DFT results

near-interfacial As-centered dangling bond (back-bond atoms: 2 Ga) in Al2O3-covered, As-terminated GaAs(001), 0.7 Å into the GaAs from interface 1, the upper As-terminated (001) face of GaAs against Al2O3, total charge 0, reaction: As-H + H′2 → As-H′ + HH′; HISS (remark: one path at one site in one model; an end point may not be fully relaxed; more than one step, with one saddle converged; not checked against measurements); transition-state energy relative to the isolated neutral passivated site and gas-phase H2 1.71 eV
O(Al)2 dangling-bond defect near the a-Al2O3/ML-MoS2 interface, 1.7 Å into the amorphous Al2O3 from interface 1, total charge 0, reaction: O-H + H′2 → O-H′ + HH′; HSE06+D3(BJ) (remark: one path at one site in one model; an end point may not be fully relaxed; not checked against measurements); transition-state energy relative to the isolated neutral passivated site and gas-phase H2 1.11 eV; FS energy vs. lone neutral passivated center and H2(g) -0.04 eV